BMe3 adsorbed on bare NiAl(110), coverage 1.08 per nm², intact by vdW-DF2 (remark: the same calculation in r2SCAN+rVV10 missed its lab check) → adsorption energy (negative if bound) -0.33 eV
atomic H adsorbed on bare amorphous Al2O3, coverage 0.90 per nm² by r2SCAN+rVV10 (remark: not checked against measurements; a self-trapped state could be lower; the gap nearly closes, so it's sensitive to the cell and method; one small patch, and a learned potential made the glass) → adsorption energy (negative if bound) -0.95 eV, adsorption energy (against half a free H2 molecule) 1.39 eV
Mo(PF$_3$)$_6$ adsorbed on the Mo(110) surface precovered with 6.8 × 10^14 O atoms/cm², 1.75 nm² cell by RPBE//rev-vdW-DF2 (remark: the same calculation in rev-vdW-DF2 missed its lab check on clean surfaces) → adsorption energy (negative if bound) 0.43 eV, change in adsorption energy from the clean surface (positive if weaker) 0.05 eV
NH$_3$ adsorbate on the clean (111) surface of rhodium, coverage 1.01 per nm², intact by vdW-DF2 (remark: the same calculation in r2SCAN+rVV10 missed its lab check) → adsorption energy (negative if bound) -0.86 eV
benzene adsorbed on a free monolayer of MoS2, coverage 0.72 per nm², intact by RPBE-D3//r2SCAN+rVV10 (remark: not checked against measurements) → adsorption energy (negative if bound) -0.54 eV
Hf(OMe)4 adsorbed on amorphous Si3N4 with 4.3 NH2 and 4.3 NH per nm², coverage 0.86 per nm², intact by r2SCAN+rVV10 (remark: not checked against measurements; one small patch, and a learned potential made the glass; counts from the monomer, though the vapour can be largely dimers; the surface is metastable, as it has a lower form) → adsorption energy (negative if bound) -2.27 eV
H$_2$ on the (0001) face of low-quartz SiO$_2$ bearing 9.7 geminal silanol groups per nm², coverage 0.70 per nm², intact by r2SCAN+rVV10 (remark: this method missed its lab check) → adsorption energy (negative if bound) -0.07 eV
adsorbed SiF$_4$ on amorphous HfO$_2$ at an OH coverage of 6.7 groups per nm², coverage 0.84 per nm², intact by rev-vdW-DF2//r2SCAN+rVV10 (remark: not checked against measurements; one small patch, and a learned potential made the glass) → adsorption energy (negative if bound) -1.21 eV
adsorbed HCl on the Si-terminated (111) surface of C54-phase TiSi$_2$ at a preadsorbed Si coverage of 8.8 atoms nm⁻², 1.36 nm² cell by RPBE//rev-vdW-DF2 (remark: the same calculation in rev-vdW-DF2 missed its lab check on clean surfaces) → adsorption energy (negative if bound) 0.04 eV, change in adsorption energy from the clean surface (positive if weaker) 0.01 eV
TiCl4 adsorbed on amorphous Ta2O5 with 4.7 OH per nm², coverage 0.79 per nm², intact by HSE06-D3//r2SCAN+rVV10 (remark: not checked against measurements; distant slab atoms move, so it may depend on the cell's size; one small patch, and a learned potential made the glass; the surface is metastable, as it has a lower form) → adsorption energy (negative if bound) -1.64 eV
CH$_2$ on a Si(100)-(2×1) slab whose dimer atoms each carry one H, coverage 0.85 per nm², intact by HSE06-D3//r2SCAN+rVV10 (remark: not checked against measurements; at best metastable, as a reacted form is lower in r2SCAN+rVV10; a bond of the surface opens) → adsorption energy (negative if bound) -1.68 eV
CH$_3$CH$_2$CH$_3$ on the Al-terminated (110) surface of Al$_3$Ti by r2SCAN+rVV10//rev-vdW-DF2 (remark: the same calculation in rev-vdW-DF2 missed its lab check) → adsorption energy (negative if bound) -0.26 eV, formation energy (against CH4(g) and H2(g)) 1.25 eV
SiH2Cl2 adsorbed on bare monoclinic ZrO2(-111), coverage 0.75 per nm², intact by RPA@PBEsol//r2SCAN+rVV10 (remark: not checked against measurements; at best metastable, as a reacted form is lower in r2SCAN+rVV10) → adsorption energy (negative if bound) -1.23 eV
C$_2$H$_2$/θ-CuAl$_2$(001) (Al termination, O precoverage 13.7 nm⁻²), 1.46 nm² cell by RPBE//rev-vdW-DF2 (remark: the same calculation in rev-vdW-DF2 missed its lab check on clean surfaces; the surface itself rearranges; the layer rearranges into a lower form than its reference; an adsorbed state may be short-lived; the layer has a lower arrangement that the search missed; may include a further rebuilding of the surface) → adsorption energy (negative if bound) -0.33 eV, change in adsorption energy from the clean surface (positive if weaker) 1.40 eV
RuO4 adsorbed on Ru(0001) precovered with 7.9 NH per nm², 1.02 nm² cell by RPBE//rev-vdW-DF2 (remark: the same calculation in rev-vdW-DF2 missed its lab check on clean surfaces; the layer rearranges into a higher form than its reference, and a lower one may exist; an adsorbed state may be short-lived) → adsorption energy (negative if bound) -1.08 eV
Ta(CH$_3$O)$_5$ adsorbed on the CH$_3$-precovered Al-terminated Al$_3$Ta(110) surface (7.5 CH$_3$/nm²), 1.86 nm² cell by RPBE//rev-vdW-DF2 (remark: the same calculation in rev-vdW-DF2 missed its lab check on clean surfaces) → adsorption energy (negative if bound) 0.49 eV
adsorbed NH$_3$ on Al/Co-terminated CoAl(110) by optB88-vdW//rev-vdW-DF2 (remark: the same calculation in rev-vdW-DF2 missed its lab check) → adsorption energy (negative if bound) -0.92 eV
CH$_3$CCH adsorbed on the Mo/N-terminated (001) surface of β-Mo$_2$N by optB88-vdW//rev-vdW-DF2 (remark: the same calculation in rev-vdW-DF2 missed its lab check) → adsorption energy (negative if bound) -2.68 eV, formation energy (against CH4(g) and H2(g)) 2.09 eV
cyclo[CH2CH2CH2CHCH] adsorbed on Ni/Si-terminated NiSi(010) (axes b < a < c) by rev-vdW-DF2 (remark: this method missed its lab check) → adsorption energy (negative if bound) -1.95 eV, formation energy (against CH4(g) and H2(g)) 2.86 eV
SiH3N(CH3)2 adsorbed on Si-terminated tetragonal MoSi2(112) by RPBE//rev-vdW-DF2 (remark: the same calculation in rev-vdW-DF2 missed its lab check) → adsorption energy (negative if bound) -0.22 eV, formation energy (against CH4(g), NH3(g), SiH4(g) and H2(g)) 1.91 eV
atomic F adsorbed on Al-terminated RuAl(100) precovered with 11.2 F per nm², 1.07 nm² cell by RPBE//rev-vdW-DF2 (remark: the same calculation in rev-vdW-DF2 missed its lab check on clean surfaces; the surface itself rearranges; the layer rearranges into a higher form than its reference, and a lower one may exist) → adsorption energy (negative if bound) -4.40 eV, change in adsorption energy from the clean surface (positive if weaker) 1.16 eV
SiCl2(CH3)2 adsorbed on Cu(111) by rev-vdW-DF2 (remark: this method missed its lab check) → adsorption energy (negative if bound) -0.42 eV, formation energy (against CH4(g), SiH4(g), HCl(g) and H2(g)) -1.85 eV
tBuCOOH adsorbed on hydroxylated anatase TiO2(001), with 4.7 terminal OH per nm², coverage 0.78 per nm², intact by RPBE-D3//r2SCAN+rVV10 (remark: not checked against measurements; the real surface's reconstruction is left out) → adsorption energy (negative if bound) -0.86 eV
SiMe4 adsorbed on hydroxylated rutile SnO2(110), with 4.7 terminal OH and 4.7 bridging OH per nm², coverage 0.78 per nm², intact by HSE06-D3//r2SCAN+rVV10 (remark: not checked against measurements; depends on the slab's thickness) → adsorption energy (negative if bound) -0.50 eV